Simulation summary

1. clean RuAl(110) surface, C atom (bonded to O and Co, and to 2 Ru and Al of the surface; one of 3 alike) of intact adsorbed dicobalt hexacarbonyl tert-butylacetylene, at a coverage of 1.00/nm²: r2SCAN+rVV10 (remark: at best metastable, as a reacted form is lower) interatomic distance between bonded C and O atoms 1.24 Å, interatomic distance between bonded C and Co atoms 1.99 Å, closest C–Ru contact distance to the surface 2.06 Å, max. C-Ru bond length (adsorbate-substrate) 2.20 Å, C–Al(surf) bond length 2.22 Å, height relative to the topmost heavy atom of the surface before adsorption 1.5 Å
2. dissociative attachment process e + CrCl3 → Cl⁻ + CrCl2 in the gas phase: ωB97M-V//ωB97X-D3(BJ) (remark: not checked against measurements) thermochemical onset at 0 K -0.76 eV
3. one strontium atom on free-standing monolayer 1H-MoS2 with a vacancy of one molybdenum and three of its sulfur neighbours (cut from the upper face), relaxed adsorption configuration, approached from below: r2SCAN+rVV10 net Bader charge of Sr 1.56 e, Hirshfeld moment on Sr 0.00 Bohr magnetons, total magnetization 0 Bohr magnetons, shortest Sr-S distance 2.87 Å, shortest Sr-Mo distance 3.33 Å
4. molybdenum disilicide (I4/mmm), interstitial Sn diffusion: PBEsol on r2SCAN geometries (remark: not checked against measurements; may not be converged with the cell's size; a lower, disordered structure isn't counted) highest saddle-point energy along the Sn diffusion path relative to bulk Sn 9.66 eV
5. amorphous In-Ga-Zn oxide (In:Ga:Zn = 10:1:1), O atom (bonded to 3 In; 3.88 Å from the defect) at interstitial H (charge -1; as H on metal; nearest metals In at 1.9 Å, In at 1.9 Å, In at 2.4 Å, Zn at 2.7 Å and In at 3.0 Å): HSE06 on r2SCAN geometries (remark: such values missed their lab check; a learned potential made the glass; usually not the lowest form at this charge) C_Q(¹⁷O) 6.36 MHz
6. ZrCp(NMe2)3 adsorbed on bare monoclinic HfO2(-111), 0.76 intact molecules per nm²: r2SCAN+rVV10 minimum C-Hf distance between adsorbate C and surface Hf 2.81 Å, minimum Zr-O distance between adsorbate Zr and surface O 2.20 Å, minimum N-Hf distance between adsorbate N and surface Hf 2.29 Å, minimum H-Hf distance between adsorbate H and surface Hf 2.31 Å, largest change in Zr-N bond length on adsorption 0.294 Å, largest change in Zr-C bond length on adsorption 0.046 Å
7. Rh/α-Al2O3(0001) (single adatom, clean surface): HSE06//r2SCAN+rVV10 (remark: the same calculation in r2SCAN+rVV10 missed its lab check on barriers) ΔE_hop, easy direction 0.318 eV
8. non-crystalline TiO2 with 4.1 surface OH groups per square nanometer, reaction O-H* + Hf(NMe2)4 → O-Hf(NMe2)3* + HNMe2 (Hf(NMe2)4 = tetrakis(dimethylamido)hafnium) at a full inhibitor layer of acetic acid (bound by AcOH + OH* → C2H3O2* + H2O; 4.1 per nm²), less one molecule per cell,, lateral cell area 1.46 nm², under 10 Pa of gas: transition-state theory on r2SCAN+rVV10 (remark: not checked against measurements; from a constrained structure, not a true saddle; one patch of a glass that a learned potential made; with estimated vibrations) log10 of the net rate per site in s⁻¹ at 150 °C, ignoring competing reactions 4.1, log10 of the net rate per site in s⁻¹ at 250 °C, ignoring competing reactions 4.1, log10 of the net rate per site in s⁻¹ at 350 °C, ignoring competing reactions 3.3
9. hydroxylated β-Ga2O3(010) (5.8 terminal and 5.8 bridging OH/nm²) after adsorption of 0.7 HCl/nm², removal of one surface atom as H2O(g), 1.37 nm² supercell: RPBE//r2SCAN+rVV10 (remark: not checked against measurements; an upper bound) removal energy at the easiest site found, with any ligands taken from the surface 0.18 eV
10. gaseous Se(OH)(OEt), name: ethoxo(hydroxo)selenium: ωB97M-V without VV10//ωB97X-D3(BJ) (remark: not checked against measurements) electronic contribution to the mean static polarizability 9.54 Å3
11. clean ruthenium (0001) surface, reaction Ru(tmm)(CO)3 → Ru(tmm)(CO)2* + CO* (Ru(tmm)(CO)3 = tricarbonyl(trimethylenemethane)ruthenium) at a full inhibitor layer of thiophene (bound by thiophene → C4H4S*; 2.5 per nm²), surface cell area 1.57 nm²: optB88-vdW//r2SCAN+rVV10 (remark: not checked against measurements; an unconfirmed saddle) transition-state energy relative to the separated reactants -0.13 eV, activation energy from the adsorbed state 0.78 eV, transition-state energy difference between the inhibited and uninhibited surfaces (inhibited − uninhibited, each at its best site) 3.02 eV
12. a-In–Ga–Zn–O with cation ratio In:Ga:Zn = 1:1:2, H atom (of a hydroxyl; nearest O at 1.000 and 1.63 Å; its O has Zn at 1.97 Å (which has 6 O), Ga at 2.17 Å (5 O), In at 2.22 Å (5 O)) at interstitial H (charge -1; as a hydroxyl; nearest metals Zn at 2.5 Å, Zn at 2.5 Å, Zn at 2.6 Å, Ga at 2.7 Å and In at 2.8 Å): LAK on r2SCAN geometries (remark: such values missed their lab check, which had only other elements; a learned potential made the glass; metals trap two of the electrons, and in HSE06 such forms are almost never as stable as charge +1; includes a lasting rearrangement of the glass) ²H QCC (C_Q) 0.185 MHz, asymmetry parameter η of the electric field gradient tensor 0.04
13. hexagonal gallium nitride, nitrogen–gallium divacancy (Va_N–Va_Ga), net spin moment: 2 μB for charge +2, 1 μB for charge +1: HSE mass-weighted displacement ΔQ between charge states +2 and +1 1.79 amu^½ Å, largest shift in atomic position between the relaxed +2 and +1 charge states 0.14 Å
14. Ti(C5H5)Cl3(ad) + AlH(CH3)2(ad) → Ti(C5H5)Cl2(ad) + AlH(CH3)2Cl(ad) on γ-TiAl(110) (Al-terminated): harmonic transition-state theory on optB88-vdW//rev-vdW-DF2 (remark: the same calculation in rev-vdW-DF2 missed its lab check on barriers; DFT didn't follow the whole path) log10 k_fwd (s⁻¹ per site, unit coverages) at 200 °C 7.5, log10 k_fwd (s⁻¹ per site, unit coverages) at 300 °C 8.2, log10 k_fwd (s⁻¹ per site, unit coverages) at 400 °C 8.7
15. surface reaction CHCC_ads → CHC_ads + C_ads over Ir(211): RPBE//rev-vdW-DF2 (remark: not checked against measurements) ΔEr (each adsorbed species calculated separately) -0.62 eV
16. Si–N scission of a water-solvated silicon nitride cluster (Si(NH2)2(OH)-NH2) by HF in combination with the H3O⁺ cation, 3 more waters included explicitly, 1 mol dm⁻³ etchant with its components already associated, proceeds associatively: r2SCAN-D4/SMD//B3LYP-D4 (remark: this method missed its lab check) ΔG of the reactant complex vs. separated reactants (25 °C) -40.3 kJ mol⁻¹, G(TS1) − G(separated reactants) for Si–F formation at 25 °C -25.7 kJ mol⁻¹, ΔG(separated reactants → intermediate adduct) at 25 °C -127.5 kJ mol⁻¹, Gibbs free energy of TS2 (Si–N bond cleavage) relative to the separated reactants at 25 °C -76.6 kJ mol⁻¹, relative Gibbs energy of the post-reaction complex (25 °C, separated reactants as zero) -183.6 kJ mol⁻¹
17. orthorhombic Hf0.5Zr0.5O2(100) on amorphous Al2O3, model's 4 O atoms bonded to two Al and one Zr in the amorphous Al2O3 in a stack: PBEsol on HSE06 geometries (remark: atoms' shifts narrowly missed their lab check; one small model of the interface; the alloy is an ordered stand-in; includes this model's interface dipole) mean initial-state O 1s binding-energy shift (relative to the mean line inside the orthorhombic Hf0.5Zr0.5O2) -0.55 eV, lowest initial-state O 1s binding-energy shift (relative to the mean line inside the orthorhombic Hf0.5Zr0.5O2) -0.89 eV, highest initial-state O 1s binding-energy shift (relative to the mean line inside the orthorhombic Hf0.5Zr0.5O2) -0.16 eV
18. amorphous InGaZnO4 of low density (4.75 g/cm³), O atom (bonded to 2 In and 1 Zn; 2.66 Å from the defect) at an O vacancy holding one H (charge -1; as H on metal; the missing O was bonded to 3 In; nearest metals In at 2.0 Å, In at 2.2 Å, In at 2.3 Å, Ga at 3.2 Å and Zn at 3.6 Å): LAK on r2SCAN geometries (remark: such values missed their lab check; a learned potential made the glass; it may ionize in a larger cell; metals trap two of the electrons, and in HSE06 such forms are almost never as stable as charge +1) C_Q(¹⁷O) 4.08 MHz
19. threefold-coordinated (sp²) amorphous BN, reaction B-N + H2 → B-H + H-N of one molecule with one B-N bond, molecular precursor state for attack at B bonded to 3 N, leaving N bonded to 3 B at 102° and 143° to the target bond, a single 1.48 Å bond selected for low TS energy: r2SCAN+rVV10 (remark: the glass is a bond-switching model) distance of the departing nitrogen atom from the attacked boron atom 1.48 Å, B–H attack distance (target atom to the attacking atom of the molecule) 4.46 Å, H(attacking)–H(transferred) distance 0.75 Å, d(N_leaving–H_transferred) 5.70 Å
20. V_O defect in amorphous In-Ga oxide, In/Ga = 1/5: r²SCAN (remark: a learned potential made the glass; not checked against measurements; the RPA puts such levels lower in energy) std. dev. over samples of the +2/0 transition energy level, most stable site for each charge 0.11 eV
21. InAl7N8 (Cm), interstitial Co, an ordered alloy: DD-RSH-CAM (remark: a lower state may be missing; less sure for a partly filled d or f shell; this method missed its lab check) trap level Et − Ev (+2/+1) 2.73 eV, trap depth Ec − Et (+2/+1) 2.50 eV
22. wurtzite CoO(0001) with 5.7 bridging OH per nm² (a model of native cobalt oxide), reaction [C4H9S]* + Ru(EtCp)2 → EtCp* + [C4H9S]Ru(EtCp) (Ru(EtCp)2 = bis(ethylcyclopentadienyl)ruthenium) at a full inhibitor layer of butanethiol (bound by BuSH + OH* → C4H9S* + H2O; 5.7 per nm²), less one molecule per cell,, surface cell area 1.40 nm²: optB88-vdW//r2SCAN+rVV10 (remark: not checked against measurements; from a constrained structure, not a true saddle; its electronic state is in doubt; this method nearly closes the oxide's gap) transition-state energy relative to the separated reactants 5.53 eV, activation energy from the adsorbed state 6.33 eV
23. zinc-blende GeSi, substitutional As impurity at the Si site (As_Si), chemical potentials referenced to the elemental phases: HSE (remark: not checked against measurements) formation energy with the Fermi level at midgap 0.31 eV, preferred defect charge q with the electron chemical potential at mid-gap 1 e, formation energy at the VBM for charge state +1 -0.24 eV, formation energy at the VBM for charge state 0 0.85 eV
24. CuZrSi2 (P4/nmm): r²SCAN lattice constant a 3.689 Å, lattice constant c 9.088 Å
25. additional H atom in a-TiN, averaged over cells, excluding ZPE: r²SCAN (remark: not checked against measurements; a learned potential made the glass) solution energy per atom at the most stable site relative to H2 gas -0.71 eV
26. the gas-phase dissociative ionization e⁻ + Cu(acac)(CNMe) → Cu(acac)⁺ + CNMe + 2 e⁻, CNMe: methyl isocyanide, acac: acetylacetonato: B2GP-PLYP-D3(BJ)//ωB97X-D3(BJ) (remark: not checked against measurements; the double hybrid and the other functionals disagree) thermochemical onset at 0 K 10.34 eV
27. amorphous Si3N4 surface with 4.3 NH2 nm⁻² and 4.3 NH nm⁻², MoCl5 adsorbed on a full inhibitor layer of HCOOH (bound by HCOOH + NH2* → CHO2* + NH3; 4.3 per nm²), surface cell area 1.16 nm²: transition-state theory on optB88-vdW//r2SCAN+rVV10 (remark: not checked against measurements; one patch of a glass that a learned potential made; the slab has a lower form; with estimated vibrations) activation energy of non-dissociative desorption at 400 °C (Arrhenius) 1.14 eV, decadic logarithm of the molecular desorption rate constant in s⁻¹ at 250 °C 6.6, decadic logarithm of the molecular desorption rate constant in s⁻¹ at 400 °C 9.1, decadic logarithm of the molecular desorption rate constant in s⁻¹ at 550 °C 10.6
28. regular O atom near the a-HfO2/a-InGa3Zn2O8 interface, 5.8 Å into the amorphous HfO2 from interface 1, total charge +1, reaction: O-H → H on another O, sought towards the channel's middle: HSE06 + transition-state theory with a kT/h prefactor (remark: one path at one site in one model; an end point may not be fully relaxed; not checked against measurements) zero-point-corrected log10 of the reverse reaction rate in s⁻¹ at 125 °C 10.6, zero-point-corrected log10 of the reverse reaction rate in s⁻¹ at 400 °C 11.8
29. an O vacancy in amorphous In-Ga oxide (In:Ga = 2:1), 180-atom sample no. 4: HSE (remark: a learned potential made the glass; not checked against measurements; the RPA puts such levels lower in energy) energy separation EC − ET for the +2/0 transition between the lowest-energy sites of the two charge states -0.63 eV
30. cristobalite-like GeSe2 (I-42d), O on Se's site: DD-RSH-CAM (remark: a further charge may be stable; the carriers may be the host's own) q_min (lowest stable charge state) -2 e
31. t-phase ZrO2 (P42/nmc) with 3.12% Be (cation-site basis) and 1.56% compensating O vacancies (O-site basis), in-plane cell vectors of the polar phase's (111) plane scaled by -2% biaxial strain, own orientation of lowest energy, one special quasi-random Zr31BeO63 cell: r2SCAN+rVV10 effective coordination number of beryllium 3.9, mean bond length around Be 1.672 Å, effective coordination number of zirconium 6.6, mean bond length around Zr 2.143 Å, effective coordination number of oxygen 3.2, mean bond length around O 2.119 Å
32. MoOBr3 (P21/c): RPBE//rev-vdW-DF2 (remark: open d shells are described poorly without a U; only collinear orders in a small cell were searched) total magnetization per formula unit 0.00 Bohr magnetons, largest site-resolved magnetic moment 0.75 Bohr magnetons